formula & symmetry & case & functional & remark & result \\
\hline
near-interface Si dangling bond (three Si–C back bonds) in polar-face 4H-SiC/SiO$_{2}$ after S addition & - & 0.8 Å into the 4H-SiC from interface 1, the Si face, (0001), of 4H-SiC against SiO2 & HSE06 & one site in one model; a lower structure may be missing; the passivant also bonds to other atoms; its rebonding leaves an atom further out short of a bond; its depth differs with its charge; this method missed its lab check & transition level above valence band of 4H-SiC (+1/0) 0.87 eV \\
amorphous Ga-Zn oxide (Ga:Zn = 1:5) & - & Zn atom (bonded to 4 O; 2.46 Å from the defect) at interstitial H (charge -1; as a hydroxyl; nearest metals Zn at 2.5 Å, Zn at 2.5 Å, Zn at 2.8 Å, Zn at 2.9 Å and Ga at 3.0 Å) & r2SCAN & such values missed their lab check; a learned potential made the glass; metals trap two of the electrons, and in HSE06 such forms are almost never as stable as charge +1; includes a lasting rearrangement of the glass & quadrupole coupling C_Q of ⁶⁷Zn -20.1 MHz; field-gradient asymmetry η 0.59 \\
zinc blende Zn0.67Mg0.33O with Al on 4.17% of the cation sites and compensating vacancies on 2.08% of the cation sites & - & stress-free, one quasi-random Zn29Mg16Al2O48 cell & HSE06 on r2SCAN+rVV10 geometries & not checked against measurements & energy relative to the wurtzite phase 40.2 meV per formula unit \\
a free-standing (-111) film of 6 cation layers cut from monoclinic (P21/c) Hf0.5Zr0.5O2 & - & Hf and Zr in alternate planes, bare, doped with 1 Be for Hf and 1 O vacancy per 44 Å² cell, dopants in the outermost cation layer & one-shot HSE06 on r2SCAN+rVV10 orbitals and geometries & the same calculation in r2SCAN+rVV10 missed its lab check & segregation energy from the film's middle (negative if favorable) -1.974 eV per Be \\
InGaZnO$_{4}$ (R3m) with [Ti_Zn] = 4.9×10²⁰ cm⁻³ (4% of all Zn sites) & - & crystal with Ga and Zn in separate layers, periodic array of neutral dopants, at the undoped r2SCAN lattice, no spin-orbit coupling & LAK on r2SCAN geometries & the same calculation in HSE06 missed its lab check & calculated change in the band gap (undoped host with as many electrons in jellium) 0.012 eV; rise of the absorption edge (undoped host with as many electrons in jellium) 1.133 eV; optical effective mass (undoped host with as many electrons in jellium) 0.415 m_e; unscreened plasma energy (undoped host with as many electrons in jellium) 1.81 eV \\
reaction HfCpNCl* → HfCpCl* + N* on Hf/N-terminated HfN(100) & - & - & optB88-vdW//rev-vdW-DF2 & this method puts whole depositions too far uphill & reaction energy (each species adsorbed separately) 2.06 eV \\
rutile SnO$_{2}$ & P4$_{2}$/mnm, No. 136 & Al atom occupying a Sn lattice site, neutral, 1 unpaired electron, 1e20 defects/cm³, averaged over directions & PBEsol (partly with r2SCAN force constants) + T-matrix and Boltzmann transport & the same calculation in r2SCAN missed its lab check; leaves out scattering by the defect's spin or reorientation; sensitive to a small gap between the defect's levels & reduction of the lattice thermal conductivity at 300 K 30 %; added thermal resistivity at 300 K 11 m K/kW \\
Ge & - & substitutional Te, neutral & HSE06 & from a small supercell, whose images affect the defect strongly & distance from Te to Ge (the 4 nearest Ge) 2.71 Å \\
wurtzite Al$_{0.67}$Sc$_{0.33}$N with 16.7% Y on the cation sublattice & - & (0001) film at +2% biaxial strain, one quasi-random Al24Sc16Y8N48 cell, lowest unconstrained path found for polarization reversal in 48 formula units & HSE06 on r2SCAN+rVV10 geometries & - & calculated band gap (at the transition state) 2.95 eV \\
BAs:S (F-43m, [S] = 1.1×10²¹ cm⁻³, 3.12% of the As sublattice) & - & periodic array of neutral dopants, at the undoped r2SCAN lattice, no spin-orbit coupling & HSE06 on r2SCAN geometries & not checked against measurements & Fermi level above the conduction band edge 0.289 eV \\
(11-20) face of 4H-SiC, initially bare, after uptake of 14.9 S per square nanometre & - & reaction H2S(g) → S(surface) + H2(g), 1.07 nm² cell & rev-vdW-DF2//r2SCAN+rVV10 & r2SCAN+rVV10 missed its lab check on metals; a rebuilt layer, which a real surface needn't reach & mean reaction energy (from zero up to this coverage) -0.62 eV \\
the product complex of the gas-phase ligand exchange HfHF3 + SiH4 → HfH2F2 + SiH3F & - & singlet & ωB97M-V//ωB97X-D3(BJ) & not checked against measurements & enthalpy at 298 K relative to the separated reactants 65.0 kJ/mol \\